[PBE+D3(BJ)] monoclinic InSe (C2/m), sheet, 2 layers: energy of cleavage = 0.52 J/m²
[DFT-PBEsol] HfWTe8 (P422), (100) surface, 19.4 Å film: average nearest-neighbor distance = 2.833 Å, height difference between the highest and lowest nuclei in the film = 17.12 Å, minimum atomic pair distance r_min = 2.805 Å
[PET-OMAD-S+D3(BJ) (machine-learned potential)] Hf2S3Se (Cm), two-dimensional (2D) nanosheet, layer count 1: formation energy = -1.46 eV per atom
[DFT-PBE] Li6Sb2Se5S (P1): computed electronic band gap = 1.76 eV